With HSE06-D3(BJ)//r²SCAN+rVV10, we obtain for the reaction Cl* + Hf(NEtMe)4 → NEtMe* + HfCl(NEtMe)3 (Hf(NEtMe)4 = tetrakis(ethylmethylamido)hafnium) on Cl-covered m-HfO2(-111) (terminal: 2.3 nm⁻², bridging: 6.9 nm⁻²) (1.31 nm² supercell) (remark: r2SCAN+rVV10 missed its lab check on barriers; includes the strain of a crowded layer) an activation barrier (from the adsorbed state) of 1.64 eV and a transition-state energy (relative to the separated reactants) of 0.64 eV.